Computed values

formula	symmetry	system	method	result	measured
tetragonal Pt4Ni3PdAu4Ga4	I4mm	-	HSE06	energy of formation -0.39 eV/atom	-
Sb2O3	P21/m	at 6 GPa	r²SCAN+D3(BJ)	lattice constant a 6.525 Å; lattice constant b 7.211 Å; lattice constant c 6.623 Å; density 6.484 g/cm³; mean distance to the nearest neighbour 1.979 Å; shortest distance from Sb to its first shell of neighbours 1.962 Å	Sb2O3 (phase not stated) at ambient pressure: density 5.67 g/cm³ (printed as specific gravity)